Calculated properties

Within r²SCAN ΔSCF on r²SCAN+rVV10 geometries, a C atom (bonded to 2 H and 2 C; one of 2 alike) of intact adsorbed BuOH on bare Cu(111) (coverage 1.14 per nm²) (remark: not checked against measurements) is found to have an initial-state part of the C 1s shift (relative to C bonded to 2 H and 2 C in gaseous BuOH, 1.52 and 1.52 Å from its heavy neighbours, after adding the adsorbate-free surface's work function) of 1.15 eV.

Within r²SCAN-D4//ωB97X-D3(BJ), gas-phase silyl group transfer between InF3 and Si2H6 producing In(SiH3)F2 and SiH3F (remark: not checked against measurements) is found to have an enthalpic barrier at 298 K from infinitely separated reactants along the singlet reaction path of -0.6 kJ mol⁻¹.

the gas-phase dissociative electron attachment e⁻ + C4H2 → CHCC + CH⁻ (parent molecule: butadiyne) was studied in CCSD(T)//ωB97X-D3(BJ) (remark: not checked against measurements), where its thermodynamic energy threshold E_thr at 0 K equals 7.53 eV.

gaseous SiH(OH)2 (name: hydridodihydroxosilicon) was studied in CCSD(T)//ωB97X-D3(BJ) (remark: not checked against measurements), where its ionization energy without geometry relaxation equals 8.13 eV, its AIE equals 6.82 eV, its vertical electron affinity (VEA) equals 0.48 eV, its adiabatic electron affinity E_ea equals 1.14 eV and its E(neutral) − E(anion) at the anion's equilibrium geometry equals 1.89 eV.

Within RPBE//r²SCAN+rVV10, the removal of one surface atom as Ti(g) on TiN(100) from a bare start, with 2.8 N per nm² substituted, each by 3 F (0.71 nm² cell) (remark: not checked against measurements; a rebuilt layer, which a real surface needn't reach; an upper bound) is found to have a removal energy at the easiest site found, with any ligands taken from the surface of 6.30 eV.

a vacancy of S beside a vacancy of S in the same plane in free-standing monolayer 1T-SnS2 was studied in HSE06 (remark: the same atoms are lower as another defect; such sites, shapes and spins missed their lab check), where its overall spin moment when the charge is +2 equals 0.0 Bohr magnetons, its overall spin moment when the charge is +1 equals 1 Bohr magnetons, its overall spin moment when the charge is 0 equals 0.0 Bohr magnetons, its overall spin moment when the charge is -1 equals 1 Bohr magnetons and its overall spin moment when the charge is -2 equals 0.0 Bohr magnetons.

Within r²SCAN-D4//ωB97X-D3(BJ), the gas-phase dissociative ionization e⁻ + V(vinyl)Cl3 → VCl3 + C2H3⁺ + 2 e⁻ (remark: not checked against measurements) is found to have a thermodynamic energy threshold E_thr at 0 K of 11.03 eV.

Within PBE0-D3(BJ)//ωB97X-D3(BJ), gaseous MoCl2(NCMe)⁻ (quartet, anion of: (acetonitrile)dichloromolybdenum) (remark: a ground state's spin is unsure) is found to have a ΔE_elec (doublet − quartet) of 0.15 eV.

Within r²SCAN+rVV10, CHF3 adsorbed on hydroxylated rutile SnO2(110), with 4.7 terminal OH and 4.7 bridging OH per nm² (coverage 0.78 per nm², intact) (remark: not checked against measurements; depends on the slab's thickness) is found to have an adsorption energy, negative when adsorption is favourable of -0.33 eV.

the formation of [Cu(NO3)(OH)]⁻ from [Cu(NO3)(H2O)3] in aqueous solution with release of 2 H2O and one H⁺ (ligand, in any protonation state: nitrate) was studied in DLPNO-CCSD(T)/CBS//B3LYP-D4 plus ωB97M-V/SMD solvation with no outer waters and a literature proton hydration energy (remark: the same calculation in ωB97M-V/SMD missed its lab check; the method's mean absolute error on like measurements is 4.4 log units), where its pK_a at 25 °C equals 3.0.

Within HSE06, Sc-substituted wurtzite AlN (25% cation-site substitution) (stress-free, one quasi-random Al36Sc12N48 cell) is found to have a cell length a of 3.222 angstrom and a lattice parameter c of 4.995 angstrom.

An O atom (bonded to C, and to Zn of the surface) of intact adsorbed CoCp(CO)2 on bare amorphous InGaZnO4 substrate (coverage 0.86 per nm²) was studied in r²SCAN ΔSCF on r²SCAN+rVV10 geometries (remark: its lab check passed, but had no case like this; one small patch, and a learned potential made the glass; a bond of the surface opens), where its O 1s XPS binding energy referred to the vacuum level of the surface before adsorption and calibrated to a single measured peak equals 537.31 eV, its O 1s chemical shift referenced to the substrate's own O 1s line equals 1.27 eV, its O 1s initial-state shift vs. the substrate line equals 0.69 eV and its ΔBE_final(O 1s) vs. substrate peak equals 0.58 eV.

Within PBEsol ΔSCF on r²SCAN+rVV10 geometries, an I atom (bonded to Hf, and to Hf of the surface) of intact adsorbed HfI4 on am-HfO2 with a surface OH concentration of 6.7 per nm² (coverage 0.84 per nm²) (remark: not checked against measurements; one small patch, and a learned potential made the glass) is found to have a chemical shift ΔE_b of the iodine 3d5/2 binding energy relative to iodine bonded to hafnium in HfI4 vapour of -2.73 eV.

Within r2SCAN, V_Ti-V_Si divacancy in orthorhombic TiSi2 (titanium disilicide) (space group #63) (remark: not checked against measurements; a lower path may exist) is found to have a migration volume along a of 1.2 Å³, a Vineyard prefactor for migration along a of 61 THz and a magnitude of the unstable-mode frequency at the saddle point along the a direction of 4.2 THz.

RuO_ads on ruthenium (10-15) was studied in optB88-vdW//rev-vdW-DF2 (remark: the same calculation in rev-vdW-DF2 missed its lab check), where its reaction energy of formation from solid ruthenium, gaseous H2O and gaseous H2 equals -0.40 eV.

A Si atom (bonded to 3 O at 1.63 to 1.65 Å and 1 Si at 2.40 Å; 1.5 Å from the defect's centre; 1.3 Å into the amorphous SiO2 from the interface) at an O vacancy (charge 0; 2.7 Å into the amorphous SiO2 from the interface) in a stack of Si(001)–SiO2 interface model 3 was studied in HSE06 ΔSCF (remark: atoms' shifts narrowly missed their lab check; one small model of the interface; the frozen core made Si's shifts 12% too large in test molecules; includes this model's interface dipole), where its binding-energy shift of the Si 2p photoemission line from its mean position in the defect-free Si interior equals 3.10 eV.

Within HSE06 on r²SCAN geometries, nickel interstitial in hydrogenated silicon nitride glass (SiN:H), 20 at.% hydrogen (Fermi level at mid-gap) (remark: not checked against measurements; the glass is a bond-switching model) is found to have a preferred charge state of 1 e.

Within PBE0-D3(BJ) on r²SCAN+rVV10 geometries, one Cl2 molecule in organosilicate glass (SiCOH) with 25% of the bridging O atoms replaced by CH2 (Si32C16O48H32 supercell) (remark: not checked against measurements; the glass is a bond-switching model; for the intact gas, which may also react with the glass; may be too low, as a cell with no path isn't counted; in some cells one of the path's saddles is unconfirmed, so the barrier may be too low) is found to have a median permeation barrier over 2 cells (highest point on the lowest-barrier path through the glass, relative to the free gas) of 2.34 eV and a median E_a for diffusion (highest transition state on the easiest route through the glass vs. the most stable site, n = 2 cells) of 2.82 eV.

Within r²SCAN+rVV10, a single Rh adatom on bare InP(110) (remark: it lies within the top layers, so is no ordinary adatom) is found to have a shortest distance to an P atom at the most stable adsorption site of 2.43 angstrom, a vertical distance above the outermost atom of the clean surface, at the minimum-energy site of -0.52 angstrom, a Bader charge q in the most favorable site of -0.20 e and an abs(m_s) of the adatom from Hirshfeld partitioning, lowest-energy adsorption site of 0.50 Bohr magnetons.

A C atom (in C13H17HfO; bonded to 3 H and O) of the adsorbed product of the step N-H* + Hf(MeCp)2Me(OMe) → N-Hf(MeCp)2(OMe)* + CH4 on β-Si3N4(0001) with 6.0 NH2 and 6.0 NH per nm² (coverage 0.67 per nm²) was studied in PBEsol ΔSCF on r²SCAN+rVV10 geometries (remark: its lab check passed, but had no case like this; the product may have lower forms), where its C 1s XPS binding energy referred to the vacuum level of the surface before adsorption and calibrated to a single measured peak equals 290.77 eV.

Within scalar-relativistic ωB97M-V, an isolated pair of neutral Fe and Pb atoms (lowest electronic state found, relative to the separate atoms) (remark: not checked against measurements) is found to have an interatomic potential energy U(r) at r = 0.8 Å of 476.2 eV and an interatomic potential energy U(r) at r = 0.9 Å of 296.4 eV.

the gas-phase dissociation SiF2(OiPr) → SiF(OiPr) + F was studied in B2GP-PLYP-D3(BJ)//ωB97X-D3(BJ) (remark: not checked against measurements), where its 0 K bond dissociation energy equals 4.51 eV.

Within ωB97M-V//ωB97X-D3(BJ), gaseous TaCl3(OPh) (name: trichloro(phenoxo)tantalum) (remark: not checked against measurements) is found to have an AIE of 6.51 eV.

Within r2SCAN, an O atom (bonded to 2 In, 1 Ga and 1 Zn; 3.92 Å from the defect) at interstitial H (charge -1; as H on metal; nearest metals Ga at 1.7 Å, Zn at 1.7 Å, Ga at 2.5 Å, Zn at 2.7 Å and Ga at 3.0 Å) in amorphous multicomponent oxide with In, Ga and Zn cations in a mole ratio of 1:2:1 (remark: not checked against measurements; a learned potential made the glass; usually not the lowest form at this charge; includes a lasting rearrangement of the glass; without the cell's charged background, about 0.2 eV higher per unit of positive charge; with the core hole its sign may differ) is found to have an initial-state contribution to the O 1s binding energy shift from the average over O atoms in the defect-free film of 0.62 eV and a ΔE_B(O 1s, initial state) with respect to the same site in the defect-free cell of 0.24 eV.